crystal & space group & case & functional & remark & result \\
\hline
Sc2Te2Se & Cc & +3% shear strain between [010] and [001] & evGW0@r2SCAN & - & calculated smallest direct gap 1.869 eV \\
Cu$_{2}$GeLa$_{2}$Si & No. 99 & - & PET-MAD-S 1.6 (machine-learned potential) & - & elastic constant C44 32.10 GPa; Poisson's ratio (Hill average) 0.247; longitudinal speed of sound in a polycrystal 3.964 km/s; transverse speed of sound in a polycrystal 2.297 km/s; elastic Debye temperature 272.9 K \\
intermetallic Ti$_{4}$TaCo$_{3}$ & No. 123 & under uniaxial strain of -0.8% in the [110] direction & r2SCAN+rVV10 & - & density of states within about 0.2 eV of the Fermi level 0.988 states/eV per atom; energy relative to the unstrained cell 0.483 meV/atom; uniaxial stress, positive in tension -1.139 GPa \\
Ca2SeH2 & I4/mmm & - & r2SCAN-L & - & electron effective mass 0.52 electron masses \\
Pt$_{2}$Co$_{5}$NiGe$_{4}$ (platinum cobalt nickel germanide) & No. 42 & - & DFT-r2SCAN & - & density of states within about 0.4 eV of the Fermi level 0.515 states/eV per atom; spin polarisation near the Fermi level -49.37 %; largest spin moment on one atom 1.624 μB \\
TiHfMoC$_{3}$ (titanium hafnium molybdenum carbide) & No. 44 & - & DFT-HSE06 & - & density of states within about 0.2 eV of the Fermi level 0.260 states/eV per atom \\
C$_{3}$Ge$_{3}$Si$_{2}$ & No. 25 & - & DFT-PBEsol & - & density of states within about 0.2 eV of the Fermi level 0.163 states/eV per atom \\
AlIn$_{5}$N$_{3}$P$_{3}$ & No. 156 & shear strain of +5.4% between the [0001] and [1$\bar{1}$00] directions & DFT (LDA) & - & density of states within about 0.4 eV of the Fermi level 0.067 states/eV per atom; energy relative to the unstrained cell 5.271 meV/atom; shear stress 1.656 GPa \\
intermetallic TiNbAl$_{2}$ & No. 123 & - & DFT-r2SCAN & - & bulk modulus 139 GPa \\
HfMnCoGe (hafnium manganese cobalt germanide) & No. 216 & - & DFT-PBEsol & - & volume 13.0 Å³ per atom \\
kesterite AgCuS$_{4}$SnZn & - & - & DFT-PBEsol & - & formation energy -0.44 eV per atom \\
Hf$_{3}$TaAs (hafnium tantalum arsenide) & No. 221 & - & vdW-DF & - & formation energy 0.49 eV per atom \\
Cu$_{2}$P (copper phosphide) & No. 225 & - & DFT (LDA) & - & formation energy -0.11 eV per atom \\
Fe$_{4}$GeSi$_{3}$Y$_{2}$ & No. 38 & biaxially strained by -2.4% in the (001) plane & DFT-PBEsol & without LO-TO splitting & highest zone-center phonon 442 cm⁻¹ \\
BiCa$_{2}$O$_{6}$Sb & No. 148 & at the lattice parameters of Ba$_{2}$BiSbO$_{6}$ & DFT-HSE06 & - & calculated smallest direct gap 3.759 eV \\
LaHfNi$_{2}$Ge$_{2}$ (lanthanum hafnium nickel germanide) & No. 164 & - & DFT-r2SCAN & - & density of states within about 0.2 eV of the Fermi level 0.516 states/eV per atom; Drude plasma energy (mean over directions) 3.460 eV; Drude plasma energy (in the basal plane) 3.413 eV; Drude plasma energy (along c) 3.552 eV; resistivity times mean free path, ρλ (mean over directions) 17.79 10⁻¹⁶ Ω m²; resistivity times mean free path, ρλ (in the basal plane) 18.26 10⁻¹⁶ Ω m² \\